{"compound": "monoclinic HfO2", "space_group": "P21/c", "system": "In on Hf's site next to Mg on Hf's site, charge -1, atom: Mg with 7 O at 2.03 to 2.31 Å, part of the defect", "method": "r²SCAN", "ground-state Bader charge of Mg [e]": 1.71}
{"compound": "trinickel silicide (Ni3Si)", "space_group": "Pm-3m", "system": "Mg diffusing by the vacancy mechanism, on the Ni sublattice, in a pair with one Ni vacancy", "method": "r²SCAN", "Bader charge of Mg in the lowest-energy configuration [e]": 1.59, "Mg magnetic moment in the lowest-energy configuration [μB]": 0, "relaxation volume in the lowest-energy state [Å³]": 2.9, "nearest magnesium-nickel separation in the lowest-energy state [Å]": 2.41, "nearest magnesium-silicon separation in the lowest-energy state [Å]": 2.55}